Calculated properties

crystal, system, method, ⁷Li isotropic hyperfine coupling constant [MHz], ⁷Li dipolar hyperfine coupling T (A∥ = a_iso + 2T) [MHz], C_Q(⁷Li) [MHz], atomic spin population (Voronoi partitioning) [electrons]
monoclinic Ga2O3, "Ca-Li pair (Ca_Ga–Li_i), charge +1, spin 1/2, on the Ga site with 6 O at a mean 2.00 Å, about C1 symmetry, nucleus: Li with 4 O at 1.74 to 2.26 Å and 3 Ga at 2.34 to 2.54 Å, part of the defect, 5.21 Å from the atom with the most spin", PBEsol on HSE06 geometries, -0.02, 0.15, -0.43, 0.000